Formula & Space group & Functional & Remark & Static dielectric constant & experiment \\
\hline
Rb2TeSeS4 & P1 & r2SCAN & - & 22.4 & - \\
SiGeC$_4$N$_8$ & P$\bar{4}$3m & PBEsol & - & 4.8 & - \\
MgAlGaO4 & Cm & r2SCAN & - & 9.1 & - \\
ordered Sc$_{0.5}$In$_{0.5}$N & P3m1 & PBEsol & - & 13.1 & - \\
TiSi$_6$C$_7$ & Imm2 & PBEsol & doubtful & 13.1 & - \\
Mg$_2$SnSiN$_4$ & P222$_1$ & PBEsol & - & 9.7 & - \\
Ag$_3$InTiSe$_4$ & P$\bar{4}$3m & PBEsol & - & 11.4 & - \\
nadorite (PbSbO$_2$Cl) & - & PBEsol & - & 26.4 & - \\
HfSi$_2$O$_6$ & C2/c & PBEsol & - & 7.4 & - \\
Rb$_2$AsOF$_5$ & I4mm & PBEsol & - & 5.5 & - \\
SrGa$_2$O$_4$ & Fd$\bar{3}$m & r²SCAN+D3(BJ)-ATM & - & 12.1 & SrGa2O4 (phase not stated): static permittivity = 9.2 (ceramic, at microwave frequency, sintered at 1275 C) \\
In2Al3P3S3 & Pmm2 & PBEsol & - & 13.2 & - \\